Computed values

[DD-PBE0 on HSE06 geometries] monoclinic hafnium(IV) oxide (P21/c, No. 14), substitutional niobium impurity at the hafnium site next to nitrogen in an interstitial position, charge -1, spin 1/2, about C1 symmetry, nucleus: Nb with 7 O at 2.00 to 2.33 Å and 1 N at 2.10 Å, part of the defect and with the most spin (remark: transition-metal guests' couplings missed their lab check; this charge is never the stable one; much of the isotropic part may be the PAW potential's error; the PAW potential put a test molecule's isotropic part far off; the orbital term is left out, and may be large): isotropic ⁹³Nb hyperfine coupling a = -253 MHz